r2SCAN meta-GGA run on LiLuNiSn [F-43m] finished: formation enthalpy = -0.59 eV atom⁻¹